Simulation summary

r2SCAN run on BiAcOS2 (space group P4/nmm, #129) finished: electron DOS effective mass = 1.3 m0, effective density of states for electrons at T = 300 K = 3.6e+19 cm^-3, energy separation to the next conduction band = 0.00 eV, effective mass of a hole (m*_h) = 1.0 m0, hole density-of-states effective mass = 4.2 m0, effective density of states in the valence band at 300 K = 2.2e+20 cm^-3